With r2SCAN, we obtain for a Ga atom (bonded to 4 O; 4.00 Å from the defect) at an O vacancy (charge +2; the missing O was bonded to 3 In and 1 Zn; nearest metals Zn at 1.7 Å, In at 2.2 Å, In at 2.3 Å, Ga at 3.1 Å and Ga at 3.3 Å) in amorphous InGaZnO4 (remark: not checked against measurements; a learned potential made the glass; includes a lasting rearrangement of the glass; without the cell's charged background, about 0.2 eV higher per unit of positive charge; with the core hole its sign may differ) a Ga 1s binding energy shift in the initial-state approximation, relative to the Ga mean in the pristine film of -0.03 eV and a change in the atom's initial-state Ga 1s binding energy on introducing the defect of 0.26 eV.